DFT results

Formula; Symmetry; System; Theory; Result
Bi2PdSr; I4/mmm, tetragonal; no spin; r²SCAN; "crystal density 8.84 g cm⁻³; cohesion energy 3.27 eV/atom; D(EF) 0.291 per eV per atom"
VCo3Pd2; P-62m; -; r²SCAN; "crystal density 9.55 g cm⁻³; energy above the convex hull of competing phases 153 meV per atom; cohesion energy 4.51 eV/atom; D(EF) 0.44 per eV per atom"
NiS5TiY; P3, trigonal; -; r2SCAN+rVV10; "crystal density 3.71 g cm⁻³; energy above the convex hull of competing phases 76 meV per atom; cohesion energy 5.10 eV/atom; D(EF) 0.21 per eV per atom"
RuSb4Y3; P63/mmc, hexagonal; -; r2SCAN+rVV10; "crystal density 6.66 g cm⁻³; energy above the convex hull of competing phases 78 meV per atom; cohesion energy 4.89 eV/atom; D(EF) 0.35 per eV per atom"
AgAuCF6; P1, triclinic; -; r2SCAN+rVV10; "crystal density 5.39 g cm⁻³; energy above the convex hull of competing phases 120 meV per atom; cohesion energy 3.70 eV/atom"
AgCdGaTe3; Cm; -; r2SCAN+rVV10; "crystal density 5.88 g cm⁻³; energy above the convex hull of competing phases 22 meV per atom; cohesion energy 2.86 eV/atom"
Mg2Al2O5; P-1; -; r²SCAN; "crystal density 3.64 g cm⁻³; energy above the convex hull of competing phases 50 meV per atom; cohesion energy 5.90 eV/atom"
InN2Ta2; P21/c, monoclinic; -; r²SCAN; "crystal density 12.24 g cm⁻³; energy above the convex hull of competing phases 68 meV per atom; cohesion energy 6.60 eV/atom; D(EF) 0.19 per eV per atom"
Cu4O8SrY3; R-3m, rhombohedral; -; r²SCAN; "crystal density 4.79 g cm⁻³; energy above the convex hull of competing phases 67 meV per atom; cohesion energy 5.66 eV/atom; D(EF) 0.76 per eV per atom"
Fe3Si2Zr; P6/mmm, hexagonal; -; r²SCAN; "crystal density 6.44 g cm⁻³; energy above the convex hull of competing phases 4 meV per atom; cohesion energy 5.32 eV/atom; D(EF) 0.44 per eV per atom"
Co2Sb2Se5; Pmc21, orthorhombic; -; r2SCAN+rVV10; "crystal density 6.64 g cm⁻³; energy above the convex hull of competing phases 116 meV per atom; cohesion energy 3.44 eV/atom; D(EF) 0.29 per eV per atom"
NdO5Ru2; Pnma, orthorhombic; -; r²SCAN; "crystal density 7.68 g cm⁻³; energy above the convex hull of competing phases 35 meV per atom; D(EF) 0.17 per eV per atom"